compound; symmetry; functional; exfoliation energy normalised by in-plane area [meV/Å²]
Nb₂Se₅; Pm; r2SCAN+rVV10; 20.9